PBEsol (partly with r2SCAN force constants) + T-matrix and Boltzmann transport predicts that aluminum-site chromium in wurtzite aluminium nitride (defect conc. 1E20/cm3, q = +1, 2 unpaired e⁻, excl. free-carrier scattering) (remark: the same calculation in r2SCAN missed its lab check on dopants that give free carriers; the defect's scattering is probably a little low; leaves out scattering by the defect's spin or reorientation) has a mean phonon-defect scattering rate τ⁻¹ at a frequency of 2 THz of 0.28 ns⁻¹, a mean phonon-defect scattering rate τ⁻¹ at a frequency of 3 THz of 1.8 ns⁻¹, a mean phonon-defect scattering rate τ⁻¹ at a frequency of 4 THz of 9.3 ns⁻¹, a mean phonon-defect scattering rate τ⁻¹ at a frequency of 6 THz of 110 ns⁻¹, a mean phonon-defect scattering rate τ⁻¹ at a frequency of 8 THz of 66 ns⁻¹ and a mean phonon-defect scattering rate τ⁻¹ at a frequency of 12 THz of 59 ns⁻¹. DFT (r2SCAN) predicts that B on O's site in MgO (Fm-3m) has a r_min(B–O), charge state q = +5 of 1.37 Å, a magnitude of the B displacement from its lattice site for defect charge +5 of 2.10 Å, a r_min(B–O), charge state q = +4 of 1.43 Å, a magnitude of the B displacement from its lattice site for defect charge +4 of 1.97 Å, a r_min(B–O), charge state q = +3 of 1.52 Å and a magnitude of the B displacement from its lattice site for defect charge +3 of 1.83 Å. DFT (r2SCAN) predicts that a Zn atom (bonded to 4 O; 3.45 Å from the defect) at an O vacancy (charge 0; the missing O was bonded to 3 In and 1 Zn; nearest metals Zn at 1.9 Å, In at 2.1 Å, In at 2.2 Å, In at 2.7 Å and Zn at 3.3 Å) in In-Zn-O in the amorphous phase (In:Zn at. ratio 1:1) (remark: such values missed their lab check; a learned potential made the glass; the structure isn't a minimum in HSE06; it may ionize in a larger cell) has a ⁶⁷Zn NMR quadrupolar coupling parameter C_Q of 11.3 MHz and an asymmetry ηQ of the quadrupole coupling tensor of 0.50. hybrid DFT (HSE06) predicts that interstitial O near the a-SiO2/a-InGaZnO4 interface in structure model 2 (1.1 Å from interface 2 in the amorphous InGaZnO4 layer, with 2 In and 1 Zn nearest neighbors at charge +2 versus 2 In and 1 Zn at charge -2) (remark: one site in one model; the glass itself may hold the carrier; the defect moves or rebonds away from this site; not converged with the cell's size; this method missed its lab check; includes rebonding) has a configuration-coordinate difference ΔQ between the 0 and -2 charge states of 17.4 amu^½ Å. rev-vdW-DF2 predicts that SiMe3(NMe2) adsorbed on bare β-Mo2N(001) (intact molecule, surface coverage 0.69 nm^-2) (remark: the same calculation in r2SCAN+rVV10 missed its lab check; the surface is metastable, as it has a lower form) has a ΔE_ads (negative means binding) of -1.37 eV. rev-vdW-DF2 gives CH2CHOH adsorbed on Mo(110) an oxygen–hydrogen bond length in the adsorbate of 0.98 Å. r2SCAN+rVV10 predicts that a freestanding (111)-oriented monoclinic ZrO2 (P21/c) thin film with a thickness of 5 cation layers (NH substituted for O on both faces, 4 per face per 49 Å² cell) (remark: not checked against measurements) has an average bond length d_avg of surface O coordinated to 2 metal atoms of 2.03 Å, a mean Bader charge of 2-coordinate oxygen at the surface of -1.30 e, an average bond length d_avg of surface O coordinated to 3 metal atoms of 2.16 Å, a mean Bader charge of 3-coordinate oxygen at the surface of -1.34 e, an average bond length d_avg of surface O coordinated to 4 metal atoms of 2.20 Å and a mean Bader charge of 4-coordinate oxygen at the surface of -1.37 e. DFT (PBEsol) gives nitrogen diffusing along a symmetric Σ3 (111)[1-10] tilt boundary in FCC rhodium (remark: the same calculation in r2SCAN missed its lab check) a segregation energy relative to the most stable site in bulk Rh (negative = favourable) of -0.01 eV. HSE06-D3(BJ)//r2SCAN+rVV10 with a CCSD(T) cluster correction predicts that the etch step (*O)2SiF2 + SF4(g) → (*O)SiF3 + *OSF3 (SF4 breaking the Si-O back bond) on α-quartz SiO2(0001) with 9.7 geminal silanols per nm² (1.44 nm² cell) (remark: r2SCAN+rVV10 missed its lab check on barriers) has an energy barrier from the adsorbed reactants to the transition state of 2.44 eV, a ΔETS vs. isolated reactants of 1.95 eV and a reverse activation energy of 0.38 eV. r2SCAN+rVV10 predicts that B2H6 adsorbed on H-terminated Si(111), with one H on each top Si atom (intact molecule, surface coverage 0.87 nm^-2) (remark: not checked against measurements) has a ΔE_ads (negative means binding) of -0.15 eV. optB88-vdW//rev-vdW-DF2 gives BH2Cl/Ni(111) (remark: the same calculation in rev-vdW-DF2 missed its lab check) a binding energy to the surface (negative if bound) of -1.76 eV and a reaction energy to form it from the gases BH3, HCl and H2 of -2.72 eV. ωB97M-V//ωB97X-D3(BJ) predicts that the gas-phase ion-pair formation e⁻ + NHMe → CH3⁺ + NH⁻ + e⁻ (parent molecule: methylaminyl radical) (remark: not checked against measurements) has a thermodynamic threshold energy at 0 K of 12.78 eV.